DFT results

At the RPBE at r²SCAN's lattice level, the complex formed by interstitial hydrogen and interstitial hydrogen (H$_{i}$–H$_{i}$) in sphalerite zinc telluride (charge 0, close to 4̄2m (D$_{2d}$) point symmetry) shows a bond length H-H (at the defect, 64-site cell, one k-point) of 0.751 Å.